Calculated properties

We ran r2SCAN+rVV10, for the best-conducting or the mean polarisation on tetragonal ThCo2Si2 (space group I4/mmm) and found that its lowest plasmon energy for the electric field along the most conductive direction or averaged over directions is 16.70 eV.

We ran r2SCAN+rVV10 on cubic Ra2YSbO6 (space group Fm-3m) and found that its static dielectric constant κ is 17.6.